[PBE+D3(BJ)] ordered Al₀.₂₅In₀.₅Ga₀.₂₅As₀.₅Sb₀.₅ (Pmm2, #25) (remark: doubtful: it includes the strain energy of another functional's geometry): mixing energy relative to In₃GaAs₂Sb₂ and Al₃GaAs₂Sb₂ in the Pmm2 structure = 6.193 meV/atom